Compound	Space group	Case	Method	Remark	Result
methylated amorphous SiO2 with 2.8 Si-CH3/nm² and 1.4 OH/nm² (model of SiOCH)	-	reaction O-H* + Ru(tmm)(CO)3 → O-Ru(CO)3(tmm·H)* (Ru(tmm)(CO)3 = tricarbonyl(trimethylenemethane)ruthenium) at a full inhibitor layer of 1,3-dimethylimidazol-2-ylidene (bound by IMe + H* → C5H9N2*; 0.7 per nm²), 1.45 nm² slab cell, gas phase at 10 Pa	transition-state theory on r2SCAN+rVV10	not checked against measurements; from a constrained structure, not a true saddle; one patch of a glass that a learned potential made; the product can fall back, so it assumes a further step that takes 1 s; the slab may have a lower form; the true top may be higher; with estimated vibrations	log10 of the net rate per site in s⁻¹, ignoring competing reactions (150 °C) -9.0; log10 of the net rate per site in s⁻¹, ignoring competing reactions (250 °C) -9.9; log10 of the net rate per site in s⁻¹, ignoring competing reactions (350 °C) -10.5
a-In-Ga-O (In:Ga = 1:5) containing an H_i defect	-	Δμ = 0 relative to ½H2, E_F = CBM, sample 2 with 180 atoms	DD-PBE0	a learned potential made the glass; the activation energy is too high, to judge by measurements	lowest formation energy plus long-range migration barrier (charge +1) 1.40 eV
SiH3F on the Mo/Si-terminated (110) surface of tetragonal MoSi2	-	-	r2SCAN+rVV10//rev-vdW-DF2	the same calculation in rev-vdW-DF2 missed its lab check	adsorption energy (negative if bound) -1.50 eV; formation energy (against HF(g), SiH4(g) and H2(g)) -2.65 eV
loss of one Cl atom from adsorbed SiBr2Cl to the surface, forming SiBr2* and Cl*, on Si-terminated NbSi2(10-12)	-	-	rev-vdW-DF2	this method missed its lab check	activation barrier from the adsorbed reactant 0.19 eV
theta-aluminum oxide	C2/m, #12	oxygen vacancy, charge -1, spin 1/2, on the O site with 3 Al at a mean 1.79 Å, about Cs symmetry, nucleus: Al with 5 O at 1.89 to 2.07 Å, with the most spin	HSE06	the isotropic part lacks core polarization	principal ²⁷Al hyperfine value (smallest in size) 769 MHz; principal ²⁷Al hyperfine value (middle in size) 769 MHz; principal ²⁷Al hyperfine value (largest in size) 833 MHz
gas-phase reaction NiFCl⁻ → NiF + Cl⁻	-	-	ωB97M-V//ωB97X-D3(BJ)	not checked against measurements	dissociation energy at 0 K 3.13 eV
wurtzite gallium nitride	-	aluminum–vacancy defect pair (Al(Ga)–V(Ga)), in the q = -3 charge state	r2SCAN	-	Bader charge of N (one atom 3.5 Å from the defect's centre) -1.58 e; Bader charge of Ga (mean over 2 atoms 4.1 Å from the defect's centre) 1.61 e
bare Mo(110)	-	reaction SiMe3(OMe) → SiMe3* + OMe* (SiMe3(OMe) = methoxytrimethylsilane), 1.12 nm² cell	rev-vdW-DF2//r2SCAN+rVV10	not checked against measurements	reaction energy (from the separated reactants to the adsorbed products, with the surface annealed) -1.93 eV
gas-phase reaction LaCp3(OH2) → LaCp3 + H2O	-	-	a collision-limit estimate on r2SCAN-D4//PBE0-D3(BJ)	not checked against measurements	log10 of an upper bound on the high-pressure rate constant in s⁻¹ (200 °C) 9.9; log10 of an upper bound on the high-pressure rate constant in s⁻¹ (300 °C) 10.9; log10 of an upper bound on the high-pressure rate constant in s⁻¹ (400 °C) 11.6
reaction AlH3(N(CH3)3)* → AlH2(N(CH3)3)* + H* on Al/Ni-terminated NiAl(110) precovered with 2.4 acac per nm²	-	1.64 nm² cell, acac: acetylacetonate	rev-vdW-DF2	this method missed its lab check on clean surfaces' barriers; the clean surface's cell may differ in width	energy of the transition state less that on the clean surface, both relative to the gas 0.30 eV
argutite (germania)	-	substitutional nitrogen impurity at the oxygen site, charge -1, atom: Ge with 1 N at 1.82 Å and 5 O at 1.90 to 1.94 Å, 1.8 Å from the defect	PBEsol ΔSCF on r2SCAN geometries	such values missed their lab check	core-level Ge 2p binding-energy shift (relative to the perfect crystal) -0.86 eV
tetragonal (P42/nmc) Hf0.5Zr0.5O2:Sc with Sc at a cation-site fraction of 12.5% and compensating V_O at an O-site fraction of 3.12%	-	in-plane cell vectors of the polar phase's (111) plane scaled by 0% biaxial strain, own orientation of lowest energy, one special quasi-random Hf14Zr14Sc4O62 cell	r2SCAN+rVV10	-	effective coordination number of O 3.5; mean bond length of O 2.150 Å
TiO2 in the amorphous state	-	reaction Ti-O + NH3 → Ti-NH2 + H-O of one molecule with one Ti-O bond, local geometry of one bond selected for a low transition state: length 1.92 Å, Ti–O–Ti angles involving it 105° and 114°, 5 O nearest neighbours at the attacked Ti, 3 Ti at the leaving O	r2SCAN+rVV10	a learned potential made the glass; other bonds change too; the attacked bond doesn't fully break	zero-point correction to the transition-state energy (relative to the free gas and the empty glass) 0.02 eV; zero-point correction to the reaction energy (from the free gas and the empty glass) 0.10 eV
gas-phase oxidative addition of NH3 to Pt(CH3)2(CO)2 to form PtH(CH3)2(NH2)(CO)2	-	-	ωB97X-D3(BJ)	-	Hirshfeld charge on the Pt in the product 0.45 e
single Pd adatom on uncoated AlN(10-10)	-	unreacted with the surface	r2SCAN+rVV10	this method missed its lab check	binding energy against the free atom (positive if bound) 3.05 eV
cubic Al (aluminum)	Fm-3m, #225	freestanding NW (wire axis ∥ [111], D = 1.27 nm), 55 atoms in one repeat length	r2SCAN	-	mean change in bond length on relaxing from the ideal cut -0.7 %; largest distance between nuclei across the wire 11.6 Å